First-principles data

fcc Ar (Fm-3m) | r²SCAN+D3(BJ) | average electron effective mass: 0.57 mₑ; vs experimental value: electron mass 0.45 m_e (solid, from Wannier series of methyl iodide impurity, impurity absorption spectra)